GGA-PBE predicts that CuIr4Pd in P4/mmm (remark: doubtful) has a D(E) averaged from about 0.2 eV below to about 0.2 eV above EF of 1.414 states/eV per atom. PW91 gives Co2CuIn in P3m1 a D(E) averaged from about 0.2 eV below to about 0.2 eV above EF of 0.837 states/eV per atom and a highest spin magnetic moment among all atomic sites of 1.838 μB. revPBE gives CGeSiSn in Pmm2 (pressurized to 3 GPa) a D(E) averaged from about 0.2 eV below to about 0.2 eV above EF of 0.243 states/eV per atom and a mean Fermi velocity ⟨vF⟩ of 8.888 10⁵ m/s. GGA-PBE gives Ge2NiPd3Si2 in Pm a D(E) averaged from about 0.2 eV below to about 0.2 eV above EF of 0.265 states/eV per atom. LDA gives Au2Br2ClCu in P3m1 (remark: doubtful) a D(E) averaged from about 0.2 eV below to about 0.2 eV above EF of 0.309 states/eV per atom. GGA-PBE predicts that NiPd2Zn in P4/mmm (in the unit cell of NiCu2Zn) has a D(E) averaged from about 0.2 eV below to about 0.2 eV above EF of 1.015 states/eV per atom, a mean Fermi velocity ⟨vF⟩ of 3.182 10⁵ m/s, a spin polarization ratio near the Fermi energy of -3.63 % and a highest spin magnetic moment among all atomic sites of 0.133 μB. r²SCAN predicts that fluorite-type CoSi2 in Fm-3m has a D(E) averaged from about 0.2 eV below to about 0.2 eV above EF of 0.321 states/eV per atom and a mean Fermi velocity ⟨vF⟩ of 7.911 10⁵ m/s. GGA-PBEsol predicts that Ba2BiO6V in P4/mmm has a D(E) averaged from about 0.2 eV below to about 0.2 eV above EF of 0.228 states/eV per atom. GGA-PBEsol gives B2Ru in Pmmn a D(E) averaged from about 0.2 eV below to about 0.2 eV above EF of 0.217 states/eV per atom. SCAN gives NbWS4 in P-6m2 a D(E) averaged from about 0.2 eV below to about 0.2 eV above EF of 0.404 states/eV per atom. GGA-PBE gives Na2PbSn in P6_3/mmc (remark: doubtful) a D(E) averaged from about 0.2 eV below to about 0.2 eV above EF of 0.375 states/eV per atom. rev-vdW-DF2 gives Cd3S4Sn in P4/mmm (remark: doubtful) a D(E) averaged from about 0.2 eV below to about 0.2 eV above EF of 0.118 states/eV per atom. PW91 predicts that Pt2In3Ga in P-4m2 has a D(E) averaged from about 0.2 eV below to about 0.2 eV above EF of 0.414 states/eV per atom. GGA-PBEsol gives TiS in P-6m2 (-2% uniaxial strain along [0001]) (remark: doubtful) a D(E) averaged from about 0.2 eV below to about 0.2 eV above EF of 0.210 states/eV per atom. MS2 predicts that BGaNSb in P-6m2 (remark: doubtful) has a D(E) averaged from about 0.2 eV below to about 0.2 eV above EF of 0.028 states/eV per atom. LDA predicts that BiPPbSn in R3m has a D(E) averaged from about 0.2 eV below to about 0.2 eV above EF of 0.419 states/eV per atom and a mean Fermi velocity ⟨vF⟩ of 6.967 10⁵ m/s. GGA-PBEsol gives Ge4NiPd3 in Pm (pressurized to 2.5 GPa) a D(E) averaged from about 0.2 eV below to about 0.2 eV above EF of 0.275 states/eV per atom. GGA-PBE predicts that Se5TaV in I4mm has a D(E) averaged from about 0.2 eV below to about 0.2 eV above EF of 0.669 states/eV per atom. GGA-PBE gives O6PbRuSrZr in Pmmm a D(E) averaged from about 0.2 eV below to about 0.2 eV above EF of 0.484 states/eV per atom. GGA-PBEsol gives Co2Si2Zr in I4/mmm (biaxial ε∥ = -2%, (001) plane) a D(E) averaged from about 0.2 eV below to about 0.2 eV above EF of 0.455 states/eV per atom, a strain energy of 13.30 meV per atom and an avg. in-plane stress (+ = tension) of -8.114 GPa. rev-vdW-DF2 gives PtReS4 in P2/m a D(E) averaged from about 0.2 eV below to about 0.2 eV above EF of 0.549 states/eV per atom. GGA-PBEsol gives SeTe in P4/mmm a D(E) averaged from about 0.2 eV below to about 0.2 eV above EF of 0.524 states/eV per atom and a mean Fermi velocity ⟨vF⟩ of 14.76 10⁵ m/s. GGA-PBEsol predicts that MgSi2 in R-3m (under uniaxial strain of -0.8% in the [0001] direction) has a D(E) averaged from about 0.2 eV below to about 0.2 eV above EF of 0.272 states/eV per atom, a mean Fermi velocity ⟨vF⟩ of 7.897 10⁵ m/s, a strain energy of 0.380 meV per atom and a uniaxial normal stress (compression negative) of -0.798 GPa. LDA gives Ag3Sn2Ta3 in P4mm a D(E) averaged from about 0.2 eV below to about 0.2 eV above EF of 0.543 states/eV per atom.